DFT-HSE06 predicts that Hf2ZrIrAu2Al3 in #38 has a density of electronic states g(E) within roughly 0.4 eV on either side of the Fermi level of 0.403 states/eV per atom.